[PBEsol] orthorhombic Cs2AuP [Cmcm, no. 63]: transverse elastic wave velocity in the polycrystal = 1.021 km/s, Debye temperature (elastic) = 106.3 K
[GFN1-xTB (tight binding)] monoclinic Ga2Al2P3Sb [C2, no. 5], at 3 GPa: cell volume per atom = 21.9 Å3/atom
[HISS] Y4Al3GaO12 [P-1]: reciprocal of the direction-averaged inverse hole effective mass = 1.083 m_e, highest Γ-point phonon frequency of the simulation cell = 754.6 cm⁻¹, ΔE_mix vs. Pnma YGaO3 and Pnma YAlO3 = 4.276 meV atom⁻¹
[PBEsol] tetragonal TiPtAuAg [I-4m2, no. 119]: ΔHf = -0.41 eV per atom
[PBEsol] monoclinic BiTeSe [C2/m, no. 12]: GH = 11.36 GPa, aggregate Young's modulus Y (VRH) = 30.46 GPa, isotropic Poisson ratio (VRH) = 0.341, longitudinal acoustic velocity (polycrystalline average) = 2.465 km/s, transverse elastic wave velocity in the polycrystal = 1.212 km/s, Debye temperature (elastic) = 130.8 K
[r2SCAN+D3(BJ)] CuC2N3 [Cmcm], +2% biaxial strain in the (010) plane: strain energy per atom = 1.693 meV atom⁻¹, mean in-plane normal stress in the tension-positive convention = 1.099 GPa
[PBEsol] tetragonal MgTi2Mo [P4/mmm, no. 123]: ΔHf = -0.02 eV per atom
[optB88-vdW] monoclinic K2WO2F4 [C2/m, no. 12] (remark: doubtful): effective mass of electrons = 7.09 m_e
[TASK] RbAlPH [P63mc], -3% biaxial strain in the (0001) plane: theoretical direct band gap = 3.973 eV
[LDA] orthorhombic NbVW2 [Cmmm, no. 65]: cell volume per atom = 15.0 Å3/atom
[r2SCAN] cubic Ti3Ge [Pm-3n, no. 223] (remark: without LO-TO splitting): highest-frequency Γ mode without LO–TO splitting = 351 cm⁻¹
[LDA] monoclinic InGaAl2As2Sb2 [P2, no. 3]: cell volume per atom = 26.4 Å3/atom